First-principles data

As measured, Na2MoO4 (Fd-3m) has an optical gap of 4.57 eV (absorption edge from [F(R)hv]^2 plot, UV-Vis diffuse reflectance). Within r2SCAN+SOC, Na2MoO4 (Fd-3m) is found to have a SOC-corrected r2SCAN band gap of 4.85 eV.